First-principles data

Ca₂W₃O₈ (Cm, monoclinic), gap: HSE06, wavelength: 1550, height: 310 by r²SCAN+rVV10 with the gap of HSE06, with independent particles → maximum principal index of refraction at λ = 1550 nm 2.75
MgV₃O₈ (P2₁/c, monoclinic) by r²SCAN+U → mass per unit volume 3.40 g/cm3, decomposition energy (negative if stable) 3 meV per atom; vs experimental value: MgV3O8 (orthorhombic): density 3.39 g/cm³ (observed density)
SrCdSb₂ (P4/nmm, tetragonal) by r2SCAN meta-GGA → average volume per atom 30.0 Å3/atom
Pt₃TlAs (P4mm, tetragonal) by r2SCAN meta-GGA → magnetic moment 0.00 Bohr magnetons per atom
cobalt distannide (CoSn₂) (I4/mcm, tetragonal), (110) slab by r2SCAN meta-GGA → surface energy γ 0.74 J/m²
NbTcBe₄ (F-43m, cubic) by r2SCAN meta-GGA → mass per unit volume 5.96 g/cm3, decomposition energy (negative if stable) -99 meV per atom, atomisation energy per atom 5.09 eV/atom, DOS at the Fermi level 0.08 per eV per atom
Te₂Se (P6₃mc, hexagonal) by r2SCAN meta-GGA → rigidity modulus 11 GPa, Young's modulus 28 GPa
Rb₂TiTeO₆ (R3, rhombohedral) by DD-RSH-CAM with spin-orbit coupling → calculated bandgap 5.96 eV
pyrochlore scandium digermanate by r²SCAN+rVV10 → mass per unit volume 5.23 g/cm3, decomposition energy (negative if stable) -27 meV per atom, atomisation energy per atom 6.17 eV/atom
Bi2WO6 (Pca21) by r²SCANh → calculated bandgap 3.33 eV
TlLaSe₂ (R-3m, rhombohedral) by r2SCAN meta-GGA → mass per unit volume 6.43 g/cm3, decomposition energy (negative if stable) -30 meV per atom, atomisation energy per atom 4.44 eV/atom
SmBS₃ (Pna2₁, orthorhombic) by r2SCAN meta-GGA → maximum directional lattice thermal conductivity at 300 K from the Boltzmann transport equation with r2SCAN 2.09 W/m·K
Hf₃Ge₂ (P4/mbm, tetragonal) by r2SCAN meta-GGA → ΔH_f -0.76 eV/atom
Sc3Pd2In3 (P-62m), (10-11) surface by r2SCAN meta-GGA → surface energy γ 1.29 J/m²
Li₂HgSiTe₄ (I-42m, tetragonal) by r2SCAN meta-GGA → average volume per atom 30.6 Å3/atom
Ba₂CuTeO₆ (I4/mmm, tetragonal) by r²SCAN+U → calculated minimum direct energy gap 1.65 eV, calculated energy gap including spin-orbit interaction 1.39 eV